AlAs [Cmc21], neutral As vacancy, under -1% of biaxial strain in the (10-10) plane, 32-atom cell
functional: LDA
remark: doubtful
net spin moment of the cell: 0.405 μB
largest spin moment on one atom: 0.021 μB